Calculated properties

Formula & Symmetry & Method & Result \\
\hline
SbTe & Imm2 & r²SCAN+rVV10 & occupation n_5s per Sb atom 1.8; band center ε_5s − E$_F$ of occupied Sb states -9.14 eV; occupation n_5p per Sb atom 3.0; band center ε_5p − E$_F$ of occupied Sb states -3.42 eV; occupation n_5s per Te atom 1.9; band center ε_5s − E$_F$ of occupied Te states -11.20 eV \\
Zn$_2$Ni$_6$Ge & P$\bar{6}$2m & r²SCAN & occupation n_3d per Ni atom 9.0; band center ε_3d − E$_F$ of occupied Ni states -1.70 eV; occupation n_3d per Zn atom 10; band center ε_3d − E$_F$ of occupied Zn states -7.29 eV; occupation n_4s per Ge atom 1.4; band center ε_4s − E$_F$ of occupied Ge states -10.03 eV \\
BaSiF$_6$ & R$\bar{3}$m & r²SCAN & occupation n_5p per Ba atom 6.0; barium 5p band centre (filled states only, valence band top at zero) -8.67 eV; occupation n_3p per Si atom 0.6; silicon 3p band centre (filled states only, valence band top at zero) -4.26 eV; occupation n_2p per F atom 5.7; fluorine 2p band centre (filled states only, valence band top at zero) -2.14 eV \\
BaYCoMnO5 & Cm & r²SCAN+U & occupation n_5p per Ba atom 5.9; band center ε_5p − E$_F$ of occupied Ba states -12.13 eV; occupation n_4d per Y atom 1.2; band center ε_4d − E$_F$ of occupied Y states -4.30 eV; occupation n_3d per Co atom 7.1; band center ε_3d − E$_F$ of occupied Co states -3.57 eV \\
Na2SrNpF8 & I-4m2 & r²SCAN+U & occupation n_6d per Np atom 1.1; neptunium 6d band centre (filled states only, valence band top at zero) -4.26 eV; occupation n_5f per Np atom 3.6; neptunium 5f band centre (filled states only, valence band top at zero) -0.63 eV; occupation n_2p per F atom 5.6; fluorine 2p band centre (filled states only, valence band top at zero) -3.20 eV \\
EuMgGe & Pnma & r²SCAN & occupation n_4p per Ge atom 3.6; band center ε_4p − E$_F$ of occupied Ge states -2.02 eV \\
CuGa2O4 & I41/amd & r²SCAN+U & occupation n_3d per Cu atom 9.1; copper 3d band centre (filled states only, valence band top at zero) -3.36 eV; occupation n_4s per Ga atom 0.5; gallium 4s band centre (filled states only, valence band top at zero) -5.72 eV; occupation n_4p per Ga atom 0.7; gallium 4p band centre (filled states only, valence band top at zero) -3.71 eV \\
BaPtIn2 & Cmcm & r²SCAN & occupation n_5p per Ba atom 5.9; band center ε_5p − E$_F$ of occupied Ba states -13.93 eV; occupation n_5d per Pt atom 9.1; band center ε_5d − E$_F$ of occupied Pt states -3.20 eV; occupation n_5s per In atom 1.3; band center ε_5s − E$_F$ of occupied In states -5.54 eV \\